Computed values

We ran SG4 on MgZr<sub>2</sub>As<sub>2</sub> in No. 127 (remark: doubtful: it includes the strain energy of another functional's geometry) and found that its formation energy is -0.91 eV/atom.
When ScCuSnS<sub>3</sub> in No. 36 is calculated with r²SCAN+SOC (remark: doubtful: it includes the strain energy of another functional's geometry), the formation energy is -1.15 eV/atom.
We ran PBEsol on Na<sub>2</sub>Pb<sub>2</sub>S<sub>3</sub> in No. 12 and found that its formation energy is -0.75 eV/atom.
When Ta<sub>2</sub>W<sub>6</sub>NbMo in No. 38 is calculated with WC (remark: doubtful: it includes the strain energy of another functional's geometry), the formation energy is -0.08 eV/atom.
We ran PBEsol on CsS in No. 189 and found that its formation energy is -0.99 eV/atom.
When TiTa5NiPt in Pmm2 is calculated with PBEsol, the formation energy is -0.31 eV/atom.
We ran MACE-MPA-0 (machine-learned potential) on Sr2AgGa in Amm2 (remark: doubtful: it relaxed to a cell whose proportions differ from the given one's by over 8%) and found that its formation energy is -0.33 eV/atom.
We ran r²SCAN+D3(BJ) on a nanosheet of BiScTe<sub>3</sub> in No. 160 (thickness 1 layer) and found that its formation energy is -0.33 eV/atom.
When SrNiGe<sub>2</sub> in No. 63 is calculated with r2SCAN, the formation energy is -0.56 eV/atom.
When Nb<sub>2</sub>MoSi in No. 131 is calculated with r2SCAN, the formation energy is -0.43 eV/atom.
When Sc<sub>2</sub>CS in No. 194 is calculated with PBEsol, the formation energy is -1.41 eV/atom.
When HfNbTi3C5 in I4mm is calculated with r2SCAN, the formation energy is -0.98 eV/atom.
When a nanosheet of PbAt<sub>2</sub> in No. 186 (thickness 1 layer) is calculated with mBEEF (remark: doubtful: it includes the strain energy of another functional's geometry), the formation energy is -0.86 eV/atom.
When Sr<sub>3</sub>Sc<sub>2</sub>O<sub>5</sub>Te in No. 123 is calculated with r2SCAN, the formation energy is -3.23 eV/atom.
When a nanosheet of Zr<sub>2</sub>TaSe<sub>5</sub>Te in No. 8 (thickness 1 layer) is calculated with rev-vdW-DF2 (remark: doubtful: it includes the strain energy of another functional's geometry), the formation energy is -1.01 eV/atom.
When CrRu<sub>2</sub> in No. 62 is calculated with TM (remark: doubtful: it includes the strain energy of another functional's geometry), the formation energy is 0.10 eV/atom.
When Tl₂HgSnTe₄ in I4̄2m, no. 121 is calculated with mBEEF (remark: doubtful: it includes the strain energy of another functional's geometry), the formation energy is -0.25 eV/atom.
We ran SevenNet-l3i5 (machine-learned potential) on SiGe<sub>3</sub>S<sub>4</sub> in No. 8 (remark: doubtful: it includes the strain energy of another functional's geometry) and found that its formation energy is -0.28 eV/atom.
We ran r2SCAN on TiRuIr<sub>2</sub>O<sub>8</sub> in No. 44 and found that its formation energy is -1.55 eV/atom.
We ran PBEsol on Zr<sub>5</sub>Ti<sub>3</sub>O<sub>4</sub> in No. 8 and found that its formation energy is -1.84 eV/atom.
When Zr2NbIn in P4/mmm is calculated with rMS-RPBEl (remark: doubtful: it includes the strain energy of another functional's geometry), the formation energy is -0.21 eV/atom.
When SrAg<sub>2</sub>InGa in No. 44 is calculated with PET-OMat-S (machine-learned potential), the formation energy is -0.31 eV/atom.
When Si<sub>4</sub>CSn<sub>2</sub>Ge in No. 8 is calculated with LDA, the formation energy is 0.44 eV/atom.
When ZnAl<sub>4</sub>As<sub>4</sub>Se in No. 160 is calculated with r2SCAN, the formation energy is -0.67 eV/atom.